DFT results

When the Y2Mn3Si(0001) surface in R-3m is calculated with DFT-r2SCAN, the work function is 2.77 eV. We ran r2SCAN+U on NiSc3O6 in R-3 and found that its magnetic moment is 0.10 μB/atom. We ran r2SCAN+U on Na4LiMnOF5 in R3m and found that its bulk modulus is 56 GPa. We ran DFT-r2SCAN on Re3OsN in Pmm2 and found that its volume is 12.6 Å³/atom.